Calculated properties

[r2SCAN+rVV10] Ge(110):H, reaction H* + H* → H2(g) (recombinative desorption) at two bonded surface atoms (Ge-H and Ge-H), 1.36 nm² cell: zero-point correction to the activation barrier = -0.11 eV, zero-point correction to the reaction energy (to the separated products) = -0.14 eV
[r2SCAN+rVV10] InF3(01-12), ligand transfer F* + AlCl(CH3)2 → CH3* + AlFCl(CH3), which hands CH3 to a top In atom (originally bonded to 6 F), 1.17 nm² cell: zero-point correction to the activation barrier (from the adsorbed state) = 0.01 eV, zero-point correction to the transition-state energy (relative to the separated reactants) = 0.03 eV, zero-point correction to the adsorption energy before reaction = 0.02 eV, zero-point correction to the reaction energy (from the separated reactants to the separated products) = 0.02 eV